Simulation summary

| formula | space group | functional | remark | hole mass (harmonic mean over directions) [m_e] |
|---|---|---|---|---|
| indium aluminum oxide In₃AlO₆ | R3, rhombohedral | GGA-PBE | doubtful | 2.640 |